DFT results

gas-phase silylation reaction MoOCl$_3$ + SiH$_4$ → MoO(SiH$_3$)Cl$_2$ + HCl by ωB97X-D3(BJ) => doublet TS entropy relative to isolated reactants (T = 298 K, p = 1 bar) -150.5 J/(mol K), ZPE correction to the doublet barrier height measured from the isolated reactants -0.9 kJ mol⁻¹
an isolated pair of neutral Pt and Pb atoms, lowest electronic state found, relative to the separate atoms by scalar-relativistic CCSD(T) (remark: not checked against measurements) => potential energy of interaction with the atoms 0.45 Å apart 8297.4 eV, potential energy of interaction with the atoms 0.9 Å apart 619.0 eV, potential energy of interaction with the atoms 1 Å apart 389.6 eV, potential energy of interaction with the atoms 1.1 Å apart 250.0 eV
Ir(acac)(CO)2 adsorbed on Ir(111) precovered with 5.0 O per nm², 1.61 nm² cell, acac: acetylacetonate by r2SCAN+rVV10//rev-vdW-DF2 (remark: the same calculation in rev-vdW-DF2 missed its lab check on clean surfaces) => binding energy to the surface (negative if bound) -3.12 eV, change in E$_{ads}$ with respect to the pristine surface (positive = less strongly bound) 0.45 eV
alpha-quartz silicon dioxide in P3$_2$21, B$_{\mathrm{Si}}$-H$_{\mathrm{i}}$ associate, μ$_{tot}$(q = -1) = 1 μB, μ$_{tot}$(q = -2) = 0 μB by HSE06 (remark: one charge is never the lowest (negative U); it has rearranged away from the named sites; the pair isn't bound at some charges; one vibration describes it poorly; such barriers missed their lab check, and real ones can be far lower) => classical barrier for electron capture at charge state -1 (configuration-coordinate diagram) 0.06 eV, Marcus barrier for conduction-band electron capture by the -1 charge state 0.01 eV, hole capture barrier from Marcus theory (initial charge state -2) 0.72 eV